Simulation summary

When unstrained Si3N4 (hexagonal, P31c) is measured, a = 7.748, c = 5.618 Å (298 K, hexagonal form with the longer c axis). When unstrained Si3N4 (α, P31c) is measured, the density is 3.2 g/cm³ (300 K). Within DFT-PBEsol, alpha-Si3N4 (P31c) (-0.5% biaxial strain in the (10-10) plane) is found to have a cell parameter along the c axis of 5.605 Å, a crystal density of 3.184 g cm⁻³, an avg. NN distance rNN of 1.728 Å, a shortest Si–neighbor distance in the first coordination shell of 1.720 Å, a maximum first-shell Si–neighbour separation r_max of 1.749 Å and a strain perpendicular to the (10-10) plane of 0.338 %.

tetragonal Al4CuIr (P4/mmm) was studied in MACE-MPA-0 (machine-learned potential), where its volume equals 16.7 Å^3/atom.

Within SevenNet-l3i5+D3(BJ) (machine-learned potential), zinc-blende HfC (F-43m) (under uniaxial strain of +2.4% in the [111] direction) (remark: without LO-TO splitting) is found to have a highest phonon wavenumber at q = 0 (without LO–TO splitting) of 482 cm^-1.

cubic ordered PbHf0.5Ti0.5O3 (Fm-3m) (under biaxial strain of +2.25% in the (001) plane) was studied in DFT-r2SCAN, where its strain energy per atom equals 14.14 meV atom⁻¹ and its average in-plane stress (tensile positive) equals 7.641 GPa.